First-principles data

With DFT (PBEsol), we obtain for TiTaNb₂C₃ (space group R3m, No. 160) a c33 of 447.1 GPa, a c44 of 70.16 GPa, a Poisson's ratio (Voigt–Reuss–Hill average) of 0.317, a longitudinal sound velocity v_l (polycrystalline) of 6.689 km s⁻¹, a transverse sound velocity v_t of the polycrystalline aggregate of 3.460 km s⁻¹ and an elastic Debye temperature θ_D of 505.3 K.

Calculations on a neutral zirconium vacancy (next to 4 Co and 3 Si) in Zr₂CoSi (space group Pmc2₁, No. 26) (32-atom host supercell) with r2SCAN meta-GGA yield an electronic DOS in a window of about ±0.4 eV centered on the Fermi energy of 0.850 states/eV per atom.

Calculations on an antimony-for-cadmium substitution in Cu₂CdSiS₂Se₂ (space group C2, No. 5) (1 of 4 replaced) with HSE06 hybrid DFT (remark: doubtful: the k-mesh, or the interpolation on it, may be too coarse) yield a calculated largest eigenvalue gap in the neighborhood of the Fermi level of 0.422 eV, a net spin magnetic moment per cell of 0.500 Bohr magnetons and a maximum local spin moment of 0.159 Bohr magnetons.

Calculations on YSc₃Al₄N₈ (space group Cm, No. 8) with DFT (PBEsol) (remark: doubtful) yield a mean high-frequency relative permittivity of 8.141 and a static refractive index n(0) averaged over directions of 2.853.

Calculations on a (100) slab of SrScP (space group P4/nmm, No. 129) (film thickness 22.9 Å) with DFT (PBEsol) yield a surface energy of 0.88 J m⁻².

Calculations on a (010) film of Rh3CuZn2 (about 13 Å thick ({110} on the underlying cubic axes), with Au for the outermost Cu) with DFT (PBEsol) yield an electronic DOS in a window of about ±0.2 eV centered on the Fermi energy of 1.232 states/eV per atom.

With SCAN+rVV10, we obtain for Br substituting for Cl (site 1 of 2) in RbICl6 (space group C2/m) (1 in 24) (remark: doubtful: it includes the strain energy of another functional's geometry) a substitution energy E_sub of 0.30 eV.

Calculations on a (100) slab of CaMg₂Cu₄ (space group I4/mcm, No. 140) (film thickness 7.7 Å) with HISS yield a calculated band gap of 0.00 eV.

With WC, we obtain for Sb₄SiSe₄S₄ (space group Imm2, No. 44) (remark: doubtful) an orientationally averaged effective hole mass (harmonic average) of 0.539 m₀.

Calculations on a hafnium-for-zirconium substitution (14-fold site) in Zr₃Sb₄ (space group I4/mmm, No. 139) (1 of 15 replaced) with r2SCAN+SOC (remark: doubtful: it includes the strain energy of another functional's geometry) yield a substitution energy E_sub of 0.56 eV.

Calculations on Fe₃Co₅ (space group I4/mmm, No. 139) with DFT (PBEsol) (remark: doubtful: the cell and its end members may not have kept one structure) yield a mixing energy relative to Fe and Co in the Fm3̄m structure of 12.27 meV per atom.

With PBEsol+DMFT, we obtain for the (110) surface of Ir5CoAl4 (space group P4/mmm) (4.2 Å film) a largest long-lived d-shell local moment in the paramagnetic state of 1.441 Bohr magnetons, a largest instantaneous d-shell moment m_inst of 1.843 Bohr magnetons and a quasiparticle mass renormalization of 2.891.

Calculations on Ba3Mg6Pt3AgAu2 (space group Fmm2) with HSEsol yield a calculated band gap of 0.00 eV.

With DFT (PBEsol), we obtain for a gold-for-magnesium substitution (4-fold site) in Mg₅ZnGa₂ (space group P6₃/mmc, No. 194) (1 of 30 replaced) an electronic DOS in a window of about ±0.4 eV centered on the Fermi energy of 0.291 states/eV per atom.

With PBEsol+DMFT, we obtain for MnCoFe6Pd2Ni2 (space group Pm) a calculated band gap of 0.00 eV.

With DFT-LDA, we obtain for Ir₈Mg₅CdSi₂ (space group Amm2, No. 38) an electronic DOS in a window of about ±0.4 eV centered on the Fermi energy of 0.418 states/eV per atom.

Calculations on a sheet of CdGeBr₄ (space group C2/m, No. 12) (2 ML) with r2SCAN+rVV10 yield a cleavage energy of 0.21 J m⁻².

With DFT (PBEsol), we obtain for Sc₅ZrAu₄ (space group P4/mmm, No. 123) an electronic DOS in a window of about ±0.4 eV centered on the Fermi energy of 0.950 states/eV per atom.

With HSE06 hybrid DFT, we obtain for an iridium-for-vanadium substitution in scheelite-type LuVO₄ (space group I4₁/a, No. 88) (1 of 4 replaced) (remark: doubtful: it includes the strain energy of another functional's geometry) a substitution energy E_sub of 8.36 eV.

With DFT (PBEsol), we obtain for Ba substituting for Rb in CsRbAuP (space group P21/m) (1 in 8) (remark: doubtful) a substitution energy E_sub of -0.22 eV.

Calculations on a (112̄0) slab of MoZnInF₆ (space group P312, No. 149) (film thickness 8.2 Å) with DFT (PBEsol) yield a calculated band gap of 0.96 eV.

With DFT (PBEsol), we obtain for CaBiO₂I (space group Cmcm, No. 63) a heat of formation of -1.94 eV/atom.

Calculations on Ca₂Co₄Ge₃P (space group P4mm, No. 99) with MACE-MPA-0 (machine-learned potential) yield a c44 of 65.29 GPa and a Poisson's ratio (Voigt–Reuss–Hill average) of 0.263.

Calculations on SiSbTe₂S (space group P1, No. 1) with HSEsol yield an E_onset (α = 10 μm⁻¹) of 1.730 eV, an optical reflectivity at a wavelength of 589 nm of 50.27 %, an optical constant n at 589 nm of 5.279, an optical extinction coefficient at a wavelength of 589 nm of 1.742, an optical constant n at 193 nm of 1.452 and an optical extinction coefficient at a wavelength of 193 nm of 2.062.